Computed values

[PBEsol] CaNiZnP2 [I-4m2], (100) surface, 7.7 Å film: workfunction = 3.69 eV
[PBE] tetragonal AgGaS₂ (110), 5.9 Å slab: ionization potential (IP) = 5.91 eV
[PBE] monoclinic GaAlO₃ [#8], neutral vacant Al site (6-fold site), supercell of 30 atoms: mean radial shift ⟨Δr⟩ of the defect's first neighbours (negative if inward) = 0.255 angstrom, largest displacement magnitude among host-lattice atoms = 0.429 angstrom
[PBE] AuCuSn2 [Imm2], (010) surface, 15.8 Å film: density of states within about 0.2 eV of the Fermi energy = 0.468 states/eV per atom
[PBE+D3] rhombohedral LaBiAl₂O₆ [#146] (remark: doubtful: it includes the strain energy of another functional's geometry): mixing enthalpy with respect to R3c BiAlO₃ and R3c LaAlO₃ = -0.134 meV/atom
[MACE-MPA-0 (machine-learned potential)] rhombohedral BAlP₂ (11-20) [#160], 5.3 Å slab: γ_surf = 0.48 J/m²
[PBE] monoclinic WMoS₃Se [#8] (remark: doubtful): effective mass of electrons = 0.68 mₑ
[PBEsol] L21 VMn₂Al, Ga atom occupying an Al lattice site, with 25% gallium (remark: doubtful: the average over energy may be far from the value at the Fermi level itself, and can even change the other way): near-EF spin polarization = -75.37 %
[LDA] trigonal BaSi₂ (11-20) [#164], 10.2 Å slab: workfunction = 3.28 eV
[PET-OMat-S (machine-learned potential)] B1 TlCl, neutral vacant Cl site, 32-atom simulation cell, Tl-rich chemical potentials: E_form = 0.54 eV
[PBEsol+D3(BJ)] monoclinic In₂Ga₂AlAs₄P [#8]: effective mass of electrons = 0.04 mₑ
[SevenNet-0 (machine-learned potential)] monoclinic MgCd₄HgSe₃S₃ [#8]: transverse sound velocity vt of the polycrystalline aggregate = 1.692 km s⁻¹, Debye temperature (elastic) = 187.4 K
[PBEsol] Pt2Si [I4/mmm], Sb substituting for Si, 1 in 8: length of lattice vector a = 3.931 angstrom, c-axis lattice parameter = 6.143 angstrom, ⟨dNN⟩ (dopant site, 8-fold coordination) = 2.627 angstrom, ΔV/V (per-atom volumes) = 3.416 %
[LDA] rock-salt ZrN (001), 11.5 Å slab: density of states within about 0.2 eV of the Fermi energy = 0.326 states/eV per atom
[LDA] rhombohedral Cr₃Mo₃Si₂ [#155] (remark: doubtful: it includes the strain energy of another functional's geometry): ΔEf = -0.28 eV per atom
[rigid-ion Morse (force field)] rhombohedral MgZn₃Sn₂O₈ [#166]: incompressibility = 156 GPa